At the PBEsol ΔSCF on r2SCAN+rVV10 geometries level, a Hf atom (bonded to 3 N and C, and to 2 O of the surface) of intact adsorbed HfCp(NMe2)3 on bare (010)-oriented β-Ga2O3 surface (coverage 0.73 per nm²) (remark: its lab check passed, but had no case like this; the surface is metastable, as it has a lower form; partly dissociated, with a bond stretched by over 18%; its calibration, in a metal, may not carry over; a bond of the surface opens; less sure for a transition metal in a compound) shows a Hf 4f7/2 core ionization energy (relative to the vacuum level of the surface with no adsorbate, calibrated using one experimental peak) of 22.16 eV.

At the r2SCAN ΔSCF on r2SCAN+rVV10 geometries level, a surface Hf atom (bonded to 4 O and 2 F, and to Cl of the adsorbate; 1.1 Å below the adsorbate-free surface's top heavy atom) beside intact adsorbed TiCl4 on fluorinated monoclinic HfO2(001), with 7.6 bridging F per nm² (coverage 0.95 per nm²) (remark: its lab check passed, but had no case like this; one of several forms of this termination; the surface is metastable, as it has a lower form; its calibration, in a metal, may not carry over; less sure for a transition metal in a compound) shows a Hf 4f7/2 core ionization energy (relative to the vacuum level of the surface with no adsorbate, calibrated using one experimental peak) of 23.06 eV.